- α-aluminum fluoride, platinum incorporated on the aluminum sublattice: HSE06 (remark: this charge state isn't settled) nearest-neighbour Pt–F distance, charge state -1 2.12 Å, magnitude of the Pt displacement from its lattice site for defect charge -1 0.00 Å, nearest-neighbour Pt–F distance, charge state -2 1.93 Å, magnitude of the Pt displacement from its lattice site for defect charge -2 1.08 Å, nearest-neighbour Pt–F distance, charge state -3 1.96 Å, magnitude of the Pt displacement from its lattice site for defect charge -3 1.29 Å